First-principles data

an As vacancy with added H near the interface of pseudomorphic In0.5Ga0.5As on InP(001) (0.8 Å into the In0.5Ga0.5As from interface 1) was studied in r2SCAN (remark: one site in one model; not checked against measurements), where its H binding energy (positive if bound) relative to interstitial H 8.9 Å into In₀.₅Ga₀.₅As, Fermi level at the In₀.₅Ga₀.₅As VBM equals 0.88 eV, its E_bind(H) w.r.t. H_i 8.9 Å into In₀.₅Ga₀.₅As, positive if bound, E_F = E_midgap of In₀.₅Ga₀.₅As equals 1.07 eV and its energy to release H into an interstitial site 8.9 Å into In₀.₅Ga₀.₅As, Fermi level at the In₀.₅Ga₀.₅As conduction-band minimum equals 1.25 eV.